Simulation summary

CsCl-type AgBr; HSE06; calculated band gap Eg: 1.33 eV [measured: AgBr (Fm-3m): band gap 2.6 eV]